Task: estimate the DFT (r2SCAN) result for CaHfRh in P4/nmm.
Answer: electric field gradient V<sub>zz</sub> at Ca -1.27 ×10²¹ V/m², η<sub>Q</sub>(Ca) 0.00, absolute value of the nuclear quadrupole coupling constant of calcium 1.26 MHz, position of the highest-frequency peak in the calcium NQR spectrum 0.269 MHz, electric field gradient V<sub>zz</sub> at Hf 14.9 ×10²¹ V/m² and η<sub>Q</sub>(Hf) 0.00

Q: What does DFT (r2SCAN) give for PtCaP in I4<sub>1</sub>md?
A: The electric field gradient V<sub>zz</sub> at Ca is -0.23 ×10²¹ V/m², the η<sub>Q</sub>(Ca) is 0.18, the absolute value of the nuclear quadrupole coupling constant of calcium is 0.226 MHz, the position of the highest-frequency peak in the calcium NQR spectrum is 0.048 MHz, the electric field gradient V<sub>zz</sub> at P is -1.98 ×10²¹ V/m² and the η<sub>Q</sub>(P) is 0.39.